{"formula": "Nb4W2Si3Ge", "sg": "Amm2", "xc": "vdW-DF3-opt1", "volume [Å³ per atom]": 15.4}
{"formula": "Bi1 Br6 Cs1 Li2", "sg": "R-3", "xc": "DFT-PBEsol", "volume [Å³ per atom]": 35.8}
{"formula": "FrHPo", "sg": "Amm2", "xc": "DFT-PBEsol", "volume [Å³ per atom]": 37.0}
{"formula": "Al1 As2 In2 P1", "sg": "P-3m1", "xc": "DFT-PBEsol", "volume [Å³ per atom]": 20.3}
{"formula": "La3 O6 Y1", "sg": "Cm", "xc": "DFT-PBEsol", "volume [Å³ per atom]": 15.3}
{"formula": "ordered NiNb2S4Te0.5Se1.5", "sg": "P1", "xc": "rVV10", "volume [Å³ per atom]": 20.8}
{"formula": "Al2 Au6 Cu1", "sg": "Fmmm", "xc": "EAM (force field)", "remark": "doubtful: it relaxed to a cell whose proportions differ from the given one's by over 8%", "volume [Å³ per atom]": 16.5}
{"formula": "Ti6C3S2", "sg": "C2/m", "xc": "BLYP", "volume [Å³ per atom]": 14.0}